First-principles data

With PBEsol at r²SCAN's lattice, we obtain for the Si–Ge complex (Si<sub>Y</sub>–Ge<sub>Y</sub>) in bixbyite yttrium oxide (charge state 0, C1 symmetry) a mean distance from Si to 4 O neighbours (for the defect's Si) of 1.692 Å. Calculations on the Si–Si complex (Si<sub>Ge</sub>–Si<sub>Ge</sub>) in α-quartz germanium dioxide (charge state 0, C1 symmetry) with PBEsol at r²SCAN's lattice yield a mean distance from Si to 4 O neighbours (for the other of the defect's two Si) of 1.635 Å and a mean distance from Si to 4 O neighbours (for one of the defect's two Si) of 1.635 Å.